[r2SCAN] intermetallic MgPtIn (space group Pnma), (111) surface: WF = 4.1 eV
[r2SCAN] Zr₃NbC₄ (zirconium niobium carbide) (space group R3̄m), (011̄8) surface: WF = 3.7 eV
[r2SCAN] YWN2 (space group Pnma), (110) surface: WF = 3.4 eV
[r2SCAN] CaZnGe (calcium zinc germanide) (space group P6₃/mmc), (0001) surface: WF = 1.6 eV
[r2SCAN] intermetallic Mg₂Al₇ (space group C2/m), (113̄) surface: WF = 3.9 eV
[r2SCAN] BaPtGe₃ (barium platinum germanide) (space group I4mm), (100) surface: WF = 3.7 eV
[r2SCAN+rVV10] Ir2Pt (space group P-3m1), (01-11) surface: WF = 5.7 eV
[r2SCAN] intermetallic PdPt₄ (space group I4/m), (121) surface: WF = 5.6 eV
[r2SCAN] intermetallic Th₅Pb₃ (space group P6₃/mcm), (101̄2) surface: WF = 3.6 eV
[PBEsol] Ti₂Te (titanium telluride) (space group Pnma), (101) surface: WF = 3.5 eV
[PBEsol] intermetallic YSc₂Mg₂ (space group Cmcm), (100) surface: WF = 3.2 eV
[PBEsol] alpha-tantalum hemicarbide, (011̄1) surface: WF = 4.5 eV
[r2SCAN] SrLaNi₈B₂ (strontium lanthanum nickel boride) (space group P6/mmm), (101̄1) surface, ISPIN = 1: WF = 3.2 eV
[r2SCAN] Sc₂Zr₃Ge₄ (scandium zirconium germanide) (space group Pnma), (011) surface: WF = 4.0 eV
[r2SCAN] intermetallic Ta₅GaSn₂ (space group I4/mcm), (101) surface: WF = 4.4 eV
[PBEsol] Sc₅GeTe₄ (space group I4/m), (110) surface: WF = 3.4 eV
[r2SCAN] WNiP₂ (tungsten nickel phosphide) (space group P6₃/mmc), (101̄3) surface, ISPIN = 1: WF = 4.9 eV
[r2SCAN] Ba₃O₂Br (space group P2₁/m), (100) surface: WF = 2.8 eV
[r2SCAN] intermetallic Sc₃Sn (space group P6₃/mmc), (101̄3) surface: WF = 3.4 eV
[r2SCAN] YbSi₃ (ytterbium silicide) (space group I4/mmm), (301) surface: WF = 3.8 eV
[r2SCAN+rVV10] Sc2BiTe (space group P63/mmc), (10-10) surface: WF = 4.0 eV
[r2SCAN] intermetallic La₃NiPt (space group P2₁/m), (201) surface: WF = 2.4 eV
[r2SCAN+rVV10] intermetallic RbPdCd₃ (space group Imma), (010) surface: WF = 2.6 eV
[r2SCAN] Sc₄ZrN₄ (scandium zirconium nitride) (space group R3̄m), (0001) surface: WF = 4.6 eV
[PBEsol] MoN (space group P63/mmc), (10-13) surface: WF = 4.0 eV [expt.: MoN (phase not stated): work function = 5.33 eV (capacitor top electrode material)]
[r2SCAN] Fe4Si (space group I4/m), (100) surface: WF = 4.1 eV
[r2SCAN] YbMo₆S₈ (ytterbium molybdenum sulfide) (space group R3̄), (101̄1) surface: WF = 4.8 eV
[r2SCAN+rVV10] intermetallic Sc₂Al₃ (space group Fdd2), (100) surface: WF = 3.8 eV
[r2SCAN] distrontium iridium tetroxide (Sr₂IrO₄) (space group I4/mmm), (100) surface: WF = 3.8 eV
[r2SCAN] Ca₃Ga₂Ge₃ (calcium gallium germanide) (space group Pnma), (114) surface: WF = 3.7 eV
[r2SCAN] intermetallic TaW₃ (space group Immm), (112) surface: WF = 4.8 eV
[r2SCAN] intermetallic GdCd₂Sn (space group P4/mmm), (113) surface: WF = 3.5 eV